Sc3Mg2Hf2Al13 (P4/mmm) | DFT-r2SCAN | mass per unit volume 4.22 g/cc | energy above the lowest-energy combination of other phases 35 meV atom⁻¹ | cohesive energy Ec 4.15 eV atom⁻¹ | electronic DOS g(EF) 0.35 per eV per atom
LaPtSi (I41md) | DFT-r2SCAN | mass per unit volume 9.02 g/cc | energy above the lowest-energy combination of other phases -62 meV atom⁻¹ | cohesive energy Ec 6.00 eV atom⁻¹ | electronic DOS g(EF) 0.63 per eV per atom
PaAl4 (Imma) | BEEF-vdW | mass per unit volume 5.87 g/cc | electronic DOS g(EF) 1.05 per eV per atom
LaThN2 (P63/mmc) | DFT-r2SCAN | mass per unit volume 9.21 g/cc | energy above the lowest-energy combination of other phases 27 meV atom⁻¹ | cohesive energy Ec 6.53 eV atom⁻¹ | electronic DOS g(EF) 0.37 per eV per atom
lithium zirconium nitride (Li2ZrN2) (P-3m1) | DFT-r2SCAN | mass per unit volume 4.37 g/cc | cohesive energy Ec 5.00 eV atom⁻¹
TlScS2 (P-3m1) | r2SCAN+rVV10 | mass per unit volume 5.62 g/cc | energy above the lowest-energy combination of other phases 34 meV atom⁻¹ | cohesive energy Ec 4.75 eV atom⁻¹
TiCoNi2 (Ama2) | DFT-r2SCAN | mass per unit volume 8.12 g/cc | cohesive energy Ec 5.01 eV atom⁻¹ | electronic DOS g(EF) 0.534 per eV per atom
diarsenic trioxide (As2O3) (R3m) | DFT-r2SCAN | mass per unit volume 3.53 g/cc | cohesive energy Ec 4.05 eV atom⁻¹; vs measured: As2O3 (arsenolite, Fd-3m): density = 3.89 g/cm³ (molecular As4O6 form); As2O3 (phase not stated): cohesive energy = 4.16 eV per atom (heats of formation)
indium monobromide (InBr) (Cmcm) | r2SCAN+rVV10 | mass per unit volume 5.20 g/cc | energy above the lowest-energy combination of other phases -19 meV atom⁻¹ | cohesive energy Ec 2.81 eV atom⁻¹; vs measured: density = 4.96 g/cm³ (orthorhombic, 298 K)
thorium tritelluride (ThTe3) (Cmcm) | rev-vdW-DF2 | mass per unit volume 8.06 g/cc | energy above the lowest-energy combination of other phases -2 meV atom⁻¹ | electronic DOS g(EF) 0.35 per eV per atom; vs measured: ThTe3 (ZrSe3 type, monoclinic, P21/m): density = 7.44 g/cm³ (X-ray density, X-ray diffraction)
Ag2HgO2 (I4/mmm) | r2SCAN+rVV10 | mass per unit volume 9.56 g/cc | energy above the lowest-energy combination of other phases 122 meV atom⁻¹ | cohesive energy Ec 2.73 eV atom⁻¹ | electronic DOS g(EF) 0.22 per eV per atom
cubic perovskite cesium strontium trifluoride | DFT-r2SCAN | mass per unit volume 4.26 g/cc | energy above the lowest-energy combination of other phases 18 meV atom⁻¹ | cohesive energy Ec 4.69 eV atom⁻¹
Y3Sc3CoNi2 (P-62m) | DFT-r2SCAN | mass per unit volume 5.08 g/cc | energy above the lowest-energy combination of other phases 78 meV atom⁻¹ | cohesive energy Ec 4.48 eV atom⁻¹ | electronic DOS g(EF) 1.15 per eV per atom
Tm3Cu4Si4 (Immm) | DFT-r2SCAN | mass per unit volume 7.90 g/cc | energy above the lowest-energy combination of other phases 14 meV atom⁻¹ | electronic DOS g(EF) 0.40 per eV per atom
BaSrAlGe (P3m1) | r2SCAN+rVV10 | mass per unit volume 3.67 g/cc | energy above the lowest-energy combination of other phases 164 meV atom⁻¹ | cohesive energy Ec 3.41 eV atom⁻¹ | electronic DOS g(EF) 0.72 per eV per atom
CsPaO3 (Cmmm) | r2SCAN+rVV10 | mass per unit volume 7.45 g/cc | cohesive energy Ec 6.57 eV atom⁻¹